Computed values

amorphous SiO2 with 4.1 OH/nm², band of the O-H stretch of weakly hydrogen-bonded OH bonded to Si (one mode per cell) at the reacting site after the step O-H* + SiMe3Cl → O-SiMe3* + HCl, slab model with a cell area of 1.5 nm² by DFT (PBEsol) (remark: one small patch, and a learned potential made the glass; the product may have lower forms) => average interatomic distance in the bonds that stretch 0.978 Å
polar o-phase of Hf0.5Zr0.5O2 (Pca2_1) with Ge substituting 3.12% of the cations and 1.56% of the O sites left vacant without charge compensation, unstressed, one Zr16Hf15GeO63 special quasi-random structure, single-domain, long axis labelled 1, positive 3 along the polarization relative to the fluorite parent phase by r2SCAN+rVV10 (remark: not checked against measurements) => elastic modulus C11 370 GPa, elastic modulus C22 373 GPa, elastic modulus C33 363 GPa, elastic modulus C23 117 GPa, elastic modulus C13 103 GPa, elastic modulus C12 138 GPa